{"formula": "La6CN2O3", "sg": "C2/m", "case": "F substituting for O (site 1 of 2), 11.1% F", "xc": "DFT (r2SCAN)", "a-axis length [angstrom]": 16.22, "length of lattice vector b [angstrom]": 3.735, "unit-cell parameter c [angstrom]": 7.430, "mean dopant-site bond length (CN = 6) [angstrom]": 2.719, "relative change in mean atomic volume [%]": 0.162}
{"formula": "Ni3Si", "sg": "P63/mmc, No. 194", "case": "Ni-site Fe (Fe_{Ni}), sublattice concentration 1/18", "xc": "DFT (r2SCAN)", "a-axis length [angstrom]": 4.946, "unit-cell parameter c [angstrom]": 3.980, "mean dopant-site bond length (CN = 12) [angstrom]": 2.475, "relative change in mean atomic volume [%]": 0.975}
{"formula": "CdHg5STe5", "sg": "Cm, No. 8", "xc": "DFT (r2SCAN)", "a-axis length [angstrom]": 15.16, "length of lattice vector b [angstrom]": 4.579, "unit-cell parameter c [angstrom]": 12.87}
{"formula": "TiCo3Al2", "sg": "Cmmm, No. 65", "xc": "DFT (PBEsol)", "a-axis length [angstrom]": 4.067, "length of lattice vector b [angstrom]": 12.20, "unit-cell parameter c [angstrom]": 5.680}
{"formula": "CuAl2O4", "sg": "I41/amd", "case": "Zn substituting for Cu, 1 in 4", "xc": "DFT (PBEsol)", "a-axis length [angstrom]": 5.717, "unit-cell parameter c [angstrom]": 8.078, "mean dopant-site bond length (CN = 4) [angstrom]": 1.944, "relative change in mean atomic volume [%]": 0.141}
{"formula": "Cr2Mn3Al", "sg": "P4/mmm, No. 123", "xc": "DFT (r2SCAN)", "a-axis length [angstrom]": 2.808, "unit-cell parameter c [angstrom]": 8.533}
{"formula": "TaPd2", "sg": "Immm, No. 71", "case": "Ta-site Pb (Pb_{Ta}), sublattice concentration 1/9", "xc": "DFT (r2SCAN)", "a-axis length [angstrom]": 2.974, "length of lattice vector b [angstrom]": 3.756, "unit-cell parameter c [angstrom]": 8.491, "mean dopant-site bond length (CN = 12) [angstrom]": 2.868, "relative change in mean atomic volume [%]": 1.771}
{"formula": "Au4InSn2", "sg": "Pbam, No. 55", "xc": "DFT (r2SCAN)", "a-axis length [angstrom]": 7.356, "length of lattice vector b [angstrom]": 10.38, "unit-cell parameter c [angstrom]": 4.159, "calculated density [g/cm³]": 11.93, "⟨dNN⟩ [angstrom]": 2.754, "smallest interatomic separation [angstrom]": 2.695}
{"formula": "GaAl4P2As3", "sg": "R3m, No. 160", "case": "Ga-site Si (Si_{Ga}), sublattice concentration 1/4", "xc": "DFT (r2SCAN)", "a-axis length [angstrom]": 3.960, "unit-cell parameter c [angstrom]": 48.14, "mean dopant-site bond length (CN = 4) [angstrom]": 2.364, "relative change in mean atomic volume [%]": -0.452}
{"formula": "EuHBr", "sg": "P4/nmm", "case": "Na substituting for Eu, 12.5% Na", "xc": "DFT (PBEsol)", "a-axis length [angstrom]": 4.040, "unit-cell parameter c [angstrom]": 7.059, "mean dopant-site bond length (CN = 4) [angstrom]": 2.458, "relative change in mean atomic volume [%]": -0.834}
{"formula": "Hf3Zr3CN3", "sg": "Cm, No. 8", "case": "Hf-site vanadium (next to 3 N), sublattice concentration 1/9", "xc": "DFT (r2SCAN)", "a-axis length [angstrom]": 5.603, "length of lattice vector b [angstrom]": 3.235, "unit-cell parameter c [angstrom]": 15.76, "mean dopant-site bond length (CN = 3) [angstrom]": 2.192, "relative change in mean atomic volume [%]": -1.692}
{"formula": "BeCdO2", "sg": "I-42d, No. 122", "case": "O-site N (N_{O}), 12.5% N-doped", "xc": "hybrid DFT (HSE06)", "a-axis length [angstrom]": 4.613, "unit-cell parameter c [angstrom]": 7.918, "mean dopant-site bond length (CN = 2) [angstrom]": 1.722, "relative change in mean atomic volume [%]": 1.642}
{"formula": "Zn2TiO4", "sg": "P4322", "case": "Ag substituting for Zn (6-fold site), 1 in 8", "xc": "hybrid DFT (HSE06)", "a-axis length [angstrom]": 6.019, "unit-cell parameter c [angstrom]": 8.537, "mean dopant-site bond length (CN = 6) [angstrom]": 2.257, "relative change in mean atomic volume [%]": 2.100}
{"formula": "chalcopyrite AgInTe2", "case": "Ag-site Ta (Ta_{Ag}), 12.5% Ta-doped", "xc": "DFT (r2SCAN)", "a-axis length [angstrom]": 6.546, "unit-cell parameter c [angstrom]": 12.90, "mean dopant-site bond length (CN = 4) [angstrom]": 2.676, "relative change in mean atomic volume [%]": 1.492}
{"formula": "InGaPSb", "sg": "P-4m2, No. 115", "case": "Sb-site Ge (Ge_{Sb}) (next to 4 Ga), sublattice concentration 1/8", "xc": "DFT (r2SCAN)", "a-axis length [angstrom]": 4.202, "unit-cell parameter c [angstrom]": 12.14, "mean dopant-site bond length (CN = 4) [angstrom]": 2.444, "relative change in mean atomic volume [%]": -1.544}
{"formula": "IrB2", "sg": "Pmmn, No. 59", "xc": "DFT (r2SCAN)", "a-axis length [angstrom]": 3.152, "length of lattice vector b [angstrom]": 4.535, "unit-cell parameter c [angstrom]": 4.021, "calculated density [g/cm³]": 12.36, "⟨dNN⟩ [angstrom]": 1.924, "avg. distance from Ir to its 8 NNs [angstrom]": 2.208}
{"formula": "Hf2ZrS2Se4", "sg": "P3m1, No. 156", "case": "Zr-site Mo (Mo_{Zr}), sublattice concentration 1/4", "xc": "r2SCAN+rVV10", "a-axis length [angstrom]": 3.690, "unit-cell parameter c [angstrom]": 18.28, "mean dopant-site bond length (CN = 6) [angstrom]": 2.536, "relative change in mean atomic volume [%]": -1.925}
{"formula": "TiAgAl3", "sg": "R3m, No. 160", "xc": "DFT (r2SCAN)", "a-axis length [angstrom]": 2.890, "unit-cell parameter c [angstrom]": 33.98}
{"formula": "MgAg2Zn", "sg": "Fm-3m, No. 225", "case": "Mg-site Li (Li_{Mg}), sublattice concentration 1/8", "xc": "DFT (r2SCAN)", "a-axis length [angstrom]": 6.404, "mean dopant-site bond length (CN = 8) [angstrom]": 2.717, "relative change in mean atomic volume [%]": -0.786}
{"formula": "Nb2PtSi2", "sg": "C2/m, No. 12", "xc": "DFT (r2SCAN)", "a-axis length [angstrom]": 10.17, "length of lattice vector b [angstrom]": 3.746, "unit-cell parameter c [angstrom]": 9.328}
{"formula": "BaPtIn3", "sg": "P4/nmm, No. 129", "xc": "DFT (r2SCAN)", "a-axis length [angstrom]": 4.859, "unit-cell parameter c [angstrom]": 11.45, "calculated density [g/cm³]": 8.319, "⟨dNN⟩ [angstrom]": 2.943, "smallest interatomic separation [angstrom]": 2.659}
{"formula": "Na2PdSe2", "sg": "Cmc21", "case": "Cl substituting for Se (site 2 of 2), 12.5% Cl", "xc": "DFT (r2SCAN)", "a-axis length [angstrom]": 3.722, "length of lattice vector b [angstrom]": 10.60, "mean dopant-site bond length (CN = 2) [angstrom]": 2.658, "relative change in mean atomic volume [%]": -0.403}
{"formula": "Ga2Al4P3As3", "sg": "Pmm2, No. 25", "case": "Ga-site Sn (Sn_{Ga}) (next to 2 As and 2 P), sublattice concentration 1/4", "xc": "DFT (r2SCAN)", "a-axis length [angstrom]": 3.988, "length of lattice vector b [angstrom]": 3.957, "unit-cell parameter c [angstrom]": 16.81, "mean dopant-site bond length (CN = 4) [angstrom]": 2.602, "relative change in mean atomic volume [%]": 2.208}
{"formula": "In4SiS4", "sg": "Cc", "case": "O substituting for S (site 3 of 4), 1 in 16", "xc": "DFT (PBEsol)", "a-axis length [angstrom]": 13.61, "length of lattice vector b [angstrom]": 10.90, "unit-cell parameter c [angstrom]": 6.508, "average distance from the dopant atom to the nearest neighboring atom [angstrom]": 1.645, "relative change in mean atomic volume [%]": -1.415}